InGaZnO4 (amorphous, low density, 5.24 g/cm³), O atom (bonded to 1 In and 2 Ga; to 1 In, 2 Ga and 1 Zn without the defect; 3.62 Å from the defect) at an O vacancy holding one H (charge +1; as H on metal; the missing O was bonded to 2 In and 2 Zn; nearest metals Zn at 1.7 Å, In at 2.3 Å, Zn at 2.4 Å, In at 2.8 Å and Zn at 4.3 Å)
functional: LAK on r²SCAN geometries
remark: such values missed their lab check; a learned potential made the glass; includes a lasting rearrangement of the glass
quadrupole coupling C_Q of ¹⁷O: 3.48 MHz